Computed values

bare TiN(100), reaction [C2H5S]* + MoCl5 → Cl* + [C2H5S]MoCl4* at a full inhibitor layer of diethyl disulfide (bound by Et2S2 → 2 C2H5S*; 2.8 per nm²), 1.78 nm² cell; rev-vdW-DF2//r²SCAN+rVV10 (remark: not checked against measurements; the top may be a constrained point on the way into the layer); transition-state energy (relative to the separated reactants): -0.48 eV
amorphous HfO2 surface bearing 6.7 OH groups per nm², Hf(NO3)4 adsorbed on a full inhibitor layer of acetic acid (bound by AcOH + OH* → C2H3O2* + H2O; 6.7 per nm²), 1.19 nm² slab cell, gas phase at 10 Pa; transition-state theory on HSE06-D3(BJ)//r²SCAN+rVV10 (remark: not checked against measurements; one patch of a glass that a learned potential made; with estimated vibrations); log10 of the equilibrium fractional coverage by the intact molecule, ignoring reactions (250 °C): -1.1
Ru(0001) (clean surface), reaction Ru(EtCp)2 → C14H17Ru* + H* (by C-H scission; Ru(EtCp)2 = bis(ethylcyclopentadienyl)ruthenium) at a full inhibitor layer of (3-aminopropyl)triethoxysilane (bound by APTES → SiC9H22NO3* + ½ H2; 1.3 per nm²), in-plane cell area 1.57 nm²; r²SCAN+rVV10 (remark: not checked against measurements; the inhibitors move aside, over an unknown barrier); transition-state energy (relative to the separated reactants): -0.17 eV; activation barrier (from the adsorbed state): 0.81 eV; shift of the transition-state energy by the inhibitor (inhibited less uninhibited surface, each at its best site): 2.12 eV; reaction energy (from the separated reactants to the adsorbed products): -1.15 eV
W(110) (clean surface), reaction [C4H9S]* + MoO2Cl2 → Cl* + [C4H9S]MoO2Cl* at a full inhibitor layer of butanethiol (bound by BuSH → C4H9S* + ½ H2; 6.1 per nm²), 1.48 nm² slab cell, gas phase at 10 Pa; transition-state theory on optB88-vdW//r²SCAN+rVV10 (remark: not checked against measurements; from a constrained structure, not a true saddle; the adsorbed precursor is ionized, so this holds only at about one per cell; the top may be a constrained point on the way into the layer; with estimated vibrations); log10 of the net rate per site in s⁻¹, ignoring competing reactions (250 °C): -19.1; log10 of the net rate per site in s⁻¹, ignoring competing reactions (400 °C): -15.0; log10 of the net rate per site in s⁻¹, ignoring competing reactions (550 °C): -12.3
methylated amorphous SiO2 (a model of SiOCH), with 2.8 Si-CH3 and 1.4 OH per nm², reaction O-H* + Ni(dmap)2 → O-Ni(dmap)* + Hdmap (Ni(dmap)2 = bis(1-dimethylamino-2-propoxo)nickel) at a full inhibitor layer of (dimethylamino)trimethylsilane (bound by SiMe3(NMe2) + H* → SiC3H9* + C2H7N; 0.7 per nm²), 1.45 nm² cell, gas at 10 Pa; transition-state theory on r²SCAN+rVV10 (remark: not checked against measurements; an unconfirmed saddle; one patch of a glass that a learned potential made; the slab may have a lower form; with estimated vibrations); log10 of the net rate per site in s⁻¹, ignoring competing reactions (150 °C): -4.4; log10 of the net rate per site in s⁻¹, ignoring competing reactions (250 °C): -2.5; log10 of the net rate per site in s⁻¹, ignoring competing reactions (350 °C): -1.2
Cu(111) (clean surface), bis(cyclopentadienyl)nickel adsorbed, in-plane cell area 0.88 nm²; rev-vdW-DF2//r²SCAN+rVV10 (remark: this method missed its lab check on desorption); molecular adsorption energy (negative if bound): -0.81 eV